optB86b-vdW run on NbMnFeAl (space group F-43m, No. 216), neutral Al antisite on the Nb site (Al_Nb), 32-site supercell finished: near-Fermi-level density of states (DOS, window half-width ≈ 0.4 eV) = 0.945 states/eV per atom, spin polarization ratio near the Fermi energy = -54.63 %, net spin magnetization integrated over the cell = 9.88 μ_B, largest on-site spin moment = 1.476 μ_B
HISS run on CeYRh2P2 (space group Pc, No. 7) finished: near-Fermi-level density of states (DOS, window half-width ≈ 0.4 eV) = 0.433 states/eV per atom
HSE run on Ti2RuZn (space group P4/mmm, No. 123), neutral Ti antisite on the Ru site (Ti_Ru), 32-site supercell finished: near-Fermi-level density of states (DOS, window half-width ≈ 0.4 eV) = 0.478 states/eV per atom
rVV10 run on Ta2MoVS8 (space group Pmm2, No. 25), neutral H interstitial defect (H_i), 24-site supercell finished: near-Fermi-level density of states (DOS, window half-width ≈ 0.4 eV) = 0.489 states/eV per atom, spin polarization ratio near the Fermi energy = -0.74 %, net spin magnetization integrated over the cell = 0.394 μ_B, largest on-site spin moment = 0.148 μ_B
GGA-PBEsol run on Co5Pt3Ni6 (space group P3m1, No. 156), Cu incorporated on the Ni sublattice (Cu_Ni) (site 6 of 6), 16.7% Cu doping finished: near-Fermi-level density of states (DOS, window half-width ≈ 0.4 eV) = 1.116 states/eV per atom, spin polarization ratio near the Fermi energy = -62.91 %, net spin magnetization integrated over the cell = 12.35 μ_B, largest on-site spin moment = 1.831 μ_B
TM run on ordered Zr0.5Ti1.5Si (space group Fmm2, No. 42) finished: near-Fermi-level density of states (DOS, window half-width ≈ 0.4 eV) = 0.644 states/eV per atom
mBEEF run on Y8Te (space group P-62m, No. 189), neutral Xe interstitial defect (Xe_i), 27-site supercell finished: near-Fermi-level density of states (DOS, window half-width ≈ 0.4 eV) = 1.021 states/eV per atom
HSEsol run on tetragonal yttrium dicarbide (space group I4/mmm, No. 139), Cl incorporated on the C sublattice (Cl_C), 1 out of 16 finished: near-Fermi-level density of states (DOS, window half-width ≈ 0.4 eV) = 0.201 states/eV per atom
HSE run on Ta3Nb5As3P5 (space group P1, No. 1), Ge incorporated on the P sublattice (Ge_P) (next to 6 Nb), 1 out of 10 finished: near-Fermi-level density of states (DOS, window half-width ≈ 0.4 eV) = 0.187 states/eV per atom
vdW-DF3-opt1 run on WZnAl2 (space group I-4m2, No. 119), Zr incorporated on the W sublattice (Zr_W), 1 out of 9 finished: near-Fermi-level density of states (DOS, window half-width ≈ 0.4 eV) = 0.260 states/eV per atom
HSE run on Fe3Pt4In (space group Pmmm) finished: near-Fermi-level density of states (DOS, window half-width ≈ 0.4 eV) = 0.283 states/eV per atom, spin polarization ratio near the Fermi energy = -33.19 %, largest on-site spin moment = 3.620 μ_B
r²SCAN run on BaPdGa (space group P63/mmc, No. 194) finished: near-Fermi-level density of states (DOS, window half-width ≈ 0.4 eV) = 0.780 states/eV per atom